Computed values

Within GFN1-xTB (tight binding), an ultrathin sheet of W3SeS5 (remark: doubtful: the cell and its end members may not have kept one structure) is found to have a mixing enthalpy ΔH_mix with respect to WS2 and WSe2 in the same 2D structure of -2.390 meV per atom.